First-principles data

| Formula | Space group | System | Method | Surface energy σ [J m⁻²] |
|---|---|---|---|---|
| YScO$_2$ | R$\bar{3}$m, No. 166 | (10$\bar{1}$1) surface | r2SCAN | 1.28 |
| Fe$_3$Ni$_2$ | I4/mmm, No. 139 | (1 0 5) surface | r2SCAN | 2.33 |
| Ag2GaAlSe2S2 | C2 | (001) surface | r2SCAN | 0.69 |
| Hf$_2$Zn | I4/mmm, No. 139 | (1 1 0) surface | r2SCAN | 2.02 |